Computed values

formula	space group	case	method	remark	result
ordered Si₀.₅Sn₀.₅	P3m1, no. 156	(11-20) biaxial strain, ε∥ = +2%, ε⊥ = 0	DFT (PBE)	-	electronic DOS in a window of about ±0.2 eV centered on the Fermi energy 0.157 states/eV per atom; strain energy per atom 8.196 meV/atom; direction-averaged in-plane stress σip (positive for tension) 2.248 GPa
Co₃Fe	Pm-3m, no. 221	-	WC	-	electronic DOS in a window of about ±0.2 eV centered on the Fermi energy 1.065 states/eV per atom; spin polarisation near the Fermi level -63.51 %; maximum local spin moment 2.599 μB
BGaNSb	Pmm2, no. 25	in the unit cell of AlBNSb	DFT (PBEsol)	-	electronic DOS in a window of about ±0.2 eV centered on the Fermi energy 0.351 states/eV per atom; average vF 6.491 10⁵ m/s
AlMoN₂	P4/mmm, no. 123	-	r2SCAN+rVV10	doubtful	electronic DOS in a window of about ±0.2 eV centered on the Fermi energy 0.444 states/eV per atom; average vF 5.979 10⁵ m/s
Al₅Cu₂Ni₃	P4/mmm, no. 123	-3% [110] uniaxial strain	WC	doubtful: the k-mesh, or the interpolation on it, may be too coarse	electronic DOS in a window of about ±0.2 eV centered on the Fermi energy 0.275 states/eV per atom
MoO₆Pb₂Ti	Fm-3m, no. 225	in the unit cell of Ba₂TiMoO₆	DFT (PBEsol)	-	electronic DOS in a window of about ±0.2 eV centered on the Fermi energy 0.411 states/eV per atom
LaN₂Sc	P4/mmm, no. 123	-	AM05	doubtful	electronic DOS in a window of about ±0.2 eV centered on the Fermi energy 0.137 states/eV per atom
AlCu	R-3m, no. 166	-	DFT (PBEsol)	-	electronic DOS in a window of about ±0.2 eV centered on the Fermi energy 0.325 states/eV per atom; average vF 9.607 10⁵ m/s; direction-averaged ωp 8.339 eV; ab-plane unscreened plasma frequency 8.771 eV; intraband plasma frequency ωp (E ∥ c) 7.400 eV; directionally averaged resistivity–mean free path product 7.548 10⁻¹⁶ Ω m²
F₆HgPb	P4/mmm, no. 123	-	DFT (PBE)	-	electronic DOS in a window of about ±0.2 eV centered on the Fermi energy 0.134 states/eV per atom
NiPd₂PtSi₄	Pm, no. 6	(001) plane strained biaxially by -2.4%	WC	-	electronic DOS in a window of about ±0.2 eV centered on the Fermi energy 0.306 states/eV per atom
Sc4GeAlC2	P-6m2	-1.5% uniaxial strain along [0001]	DFT (PBEsol)	-	electronic DOS in a window of about ±0.2 eV centered on the Fermi energy 0.454 states/eV per atom
CHf₂Si	R-3m, no. 166	strained +2.25% in shear between [11-20] and [0001]	DFT (PBE)	-	electronic DOS in a window of about ±0.2 eV centered on the Fermi energy 0.366 states/eV per atom; strain energy per atom 2.013 meV/atom; shear stress 1.818 GPa
WP	P-6m2	-	DFT (PBEsol)	-	electronic DOS in a window of about ±0.2 eV centered on the Fermi energy 0.381 states/eV per atom; average vF 6.844 10⁵ m/s
Ag₃Cu₂NiSn₂	Pm, no. 6	(001) biaxial strain, ε∥ = +4.5%, ε⊥ = 0	DFT (PBE)	-	electronic DOS in a window of about ±0.2 eV centered on the Fermi energy 0.379 states/eV per atom
CaIn₂Si₂	P4mm, no. 99	-	AM05	doubtful	electronic DOS in a window of about ±0.2 eV centered on the Fermi energy 0.164 states/eV per atom
CN₃Ti₄	C2/m, no. 12	(010) plane strained biaxially by +2%	DFT (PBE)	-	electronic DOS in a window of about ±0.2 eV centered on the Fermi energy 0.391 states/eV per atom; strain energy per atom 13.44 meV/atom; direction-averaged in-plane stress σip (positive for tension) 10.79 GPa
HNNi₂	P-4m2, no. 115	pressure: 4 GPa	DFT (r2SCAN)	doubtful	electronic DOS in a window of about ±0.2 eV centered on the Fermi energy 0.175 states/eV per atom
CGeSi₄	Cm, no. 8	-	DFT (PBE)	-	electronic DOS in a window of about ±0.2 eV centered on the Fermi energy 0.073 states/eV per atom
Se₄SnZr	-	freestanding sheet	WC	-	electronic DOS in a window of about ±0.2 eV centered on the Fermi energy 0.202 states/eV per atom
hexagonal InNi₂	-	pressure: 4 GPa	DFT (r2SCAN)	-	electronic DOS in a window of about ±0.2 eV centered on the Fermi energy 0.632 states/eV per atom
HgI	F-43m	-	rSCAN	-	electronic DOS in a window of about ±0.2 eV centered on the Fermi energy 0.805 states/eV per atom; average vF 3.687 10⁵ m/s
As₄CdCu₃Mg₂	P-42m, no. 111	-	TPSS	-	electronic DOS in a window of about ±0.2 eV centered on the Fermi energy 0.459 states/eV per atom
Au₃Li	I4/mmm, no. 139	-	WC	-	electronic DOS in a window of about ±0.2 eV centered on the Fermi energy 0.226 states/eV per atom; average vF 10.99 10⁵ m/s
Cu3SbS4	I-43m	-	DFT (LDA)	-	electronic DOS in a window of about ±0.2 eV centered on the Fermi energy 0.182 states/eV per atom